Simulation summary

MACE-MPA-0 (machine-learned potential) predicts that Pt4GaSn (P4/mmm) has a lowest optical phonon at the zone centre (negative if imaginary) of 67.56 cm⁻¹. SevenNet-0 (machine-learned potential) gives Y2CS (P63/mmc) a lowest optical phonon at the zone centre (negative if imaginary) of 67.67 cm⁻¹. EAM (force field) predicts that Au2Ag3 (R-3m) has a lowest optical phonon at the zone centre (negative if imaginary) of 32.22 cm⁻¹. DFT (PBEsol) gives In5N2P3 (Cm) a lowest optical phonon at the zone centre (negative if imaginary) of 58.10 cm⁻¹. DFT (PBEsol) predicts that Zr6N2O (Pnnm) has a lowest optical phonon at the zone centre (negative if imaginary) of 68.39 cm⁻¹. DFT (PBEsol) gives SrGa2Al (Pnma) a lowest optical phonon at the zone centre (negative if imaginary) of 54.32 cm⁻¹. PET-OMat-S (machine-learned potential) predicts that KNa4I5 (Immm) has a lowest optical phonon at the zone centre (negative if imaginary) of 27.97 cm⁻¹. DFT (r2SCAN) predicts that MnCo4Al5 (P4/mmm) (remark: doubtful) has a lowest optical phonon at the zone centre (negative if imaginary) of -195.2 cm⁻¹. SevenNet-0+D3(BJ) (machine-learned potential) predicts that AlB3N2P2 (Cm) has a lowest optical phonon at the zone centre (negative if imaginary) of 93.58 cm⁻¹. DFT (PBEsol) predicts that NbPdZn2 (P4/mmm) has a lowest optical phonon at the zone centre (negative if imaginary) of 124.1 cm⁻¹. SevenNet-0 (machine-learned potential) predicts that FePt3Ga (C2/c) has a lowest optical phonon at the zone centre (negative if imaginary) of 29.20 cm⁻¹. DFT (PBEsol) gives HfTi2AlN (Cmcm) a lowest optical phonon at the zone centre (negative if imaginary) of 101.8 cm⁻¹. MACE-MPA-0 (machine-learned potential) predicts that PtSbSe (Pmn21) has a lowest optical phonon at the zone centre (negative if imaginary) of 56.14 cm⁻¹. MACE-MPA-0 (machine-learned potential) gives Cr2Rh5 (C2/c) a lowest optical phonon at the zone centre (negative if imaginary) of 113.6 cm⁻¹. DFT (PBEsol) gives Ag2HgGeTe4 (I-42m) a lowest optical phonon at the zone centre (negative if imaginary) of 23.07 cm⁻¹. DFT (PBEsol) gives YScNi2Zn (Imm2) a lowest optical phonon at the zone centre (negative if imaginary) of 125.1 cm⁻¹.